Simulation summary

According to transition-state theory on optB88-vdW//r2SCAN+rVV10, (cyclopentadienyl)tris(dimethylamido)hafnium adsorbed on a full inhibitor layer of C6H6 (bound by C6H6 → C6H5* + ½ H2; 2.7 per nm²), less one molecule per cell, on bare W(110) (1.48 nm² cell, gas at 10 Pa) (remark: not checked against measurements; with estimated vibrations) has a log10 of the equilibrium fractional coverage by the intact molecule at 250 °C, ignoring reactions of -2.7.
At the transition-state theory on ωB97M-V//r2SCAN+rVV10 level, MoOF4 adsorbed on β-Si3N4(0001) with 6.0 OH/nm² and 6.0 NH/nm² (in-plane cell area 1.50 nm², pressure of the gas 10 Pa) (remark: not checked against measurements; includes a surface proton's move; the slab has a lower form) shows a log10 of the equilibrium fractional coverage by the intact molecule at 250 °C, ignoring reactions of -2.6.
According to transition-state theory on rev-vdW-DF2//r2SCAN+rVV10, dicarbonyl(cyclopentadienyl)(ethyl)ruthenium adsorbed on a-SiO2 (4.1 OH/nm²) (in-plane cell area 1.45 nm², pressure of the gas 10 Pa) (remark: not checked against measurements; one patch of a glass that a learned potential made; the slab has a lower form) has a log10 of the equilibrium fractional coverage by the intact molecule at 250 °C, ignoring reactions of -6.9.
At the transition-state theory on rev-vdW-DF2//r2SCAN+rVV10 level, methanesulfonic acid adsorbed on a-HfO2 (6.7 OH/nm²) (in-plane cell area 1.19 nm², pressure of the gas 10 Pa) (remark: not checked against measurements; one patch of a glass that a learned potential made) shows a log10 of the equilibrium fractional coverage by the intact molecule at 250 °C, ignoring reactions of -4.0.
According to transition-state theory on rev-vdW-DF2//r2SCAN+rVV10, MoO2Cl2 adsorbed on a full inhibitor layer of butylphosphonic acid (bound by BuPO3H2 → PC4H10O3* + ½ H2; 5.6 per nm²) on clean TiN(100) (in-plane cell area 1.78 nm², pressure of the gas 10 Pa) (remark: not checked against measurements; with estimated vibrations) has a log10 of the equilibrium fractional coverage by the intact molecule at 400 °C, ignoring reactions of -10.1.
At the transition-state theory on r2SCAN+rVV10 level, trimethylgallium adsorbed on a full inhibitor layer of (dimethylamino)trimethylsilane (bound by SiMe3(NMe2) → SiC5H14N* + ½ H2; 2.0 per nm²) on bare Mo(110) (1.54 nm² cell, gas at 10 Pa) (remark: not checked against measurements; it binds more strongly between the inhibitors; rates may be too high at low temperature; with estimated vibrations) shows a log10 of the equilibrium fractional coverage by the intact molecule at 250 °C, ignoring reactions of -8.5.
According to transition-state theory on rev-vdW-DF2//r2SCAN+rVV10, (tert-butyl)(dimethylamino)dimethylsilane adsorbed on clean Ru(0001) (in-plane cell area 1.01 nm², pressure of the gas 10 Pa) (remark: this method missed its lab check on desorption) has a log10 of the equilibrium fractional coverage by the intact molecule at 250 °C, ignoring reactions of -6.5.
According to transition-state theory on r2SCAN+rVV10, RuO4 adsorbed on a full inhibitor layer of 1,2,4-triazole (bound by triazole → C2H2N3* + ½ H2; 5.4 per nm²) on clean Cu(111) (in-plane cell area 1.48 nm², pressure of the gas 10 Pa) (remark: not checked against measurements; it binds more strongly between the inhibitors; with estimated vibrations) has a log10 of the equilibrium fractional coverage by the intact molecule at 250 °C, ignoring reactions of -7.6.
At the transition-state theory on HSE06-D3(BJ)//r2SCAN+rVV10 level, W(CO)6 adsorbed on a full inhibitor layer of (dimethylamino)trimethylsilane (bound by SiMe3(NMe2) + H* → SiC3H9* + C2H7N; 2.7 per nm²), less one molecule per cell, on a-Al2O3 (7.2 OH/nm²) (in-plane cell area 1.11 nm², pressure of the gas 10 Pa) (remark: not checked against measurements; one patch of a glass that a learned potential made; the slab has a lower form; with estimated vibrations) shows a log10 of the equilibrium fractional coverage by the intact molecule at 250 °C, ignoring reactions of -6.1.